fluorinated m-HfO2(-111) at a coverage of 18.3 F atoms nm⁻², C atom (bonded to 3 H and Al; one of 2 alike) of intact adsorbed AlMe2(OiPr), adsorption density 0.76 nm⁻²; PBEsol ΔSCF on r2SCAN+rVV10 geometries (remark: not checked against measurements; the surface is metastable, as it has a lower form; a bond of the surface opens); shift in C 1s binding energy from that of C bonded to 3 H and Al in dimethylaluminum isopropoxide (DMAI) vapor -0.18 eV
zinc-blende cadmium telluride, substitutional rhenium impurity at the cadmium site, net magnetization 0 μB (q = +1), 1 μB (q = 0), metastable geometry for q = 0; HSE (remark: a lower electronic state was found); ΔQ (+1/0) 4.62 amu^½ Å; largest atomic displacement between the +1 and 0 charge states 0.19 Å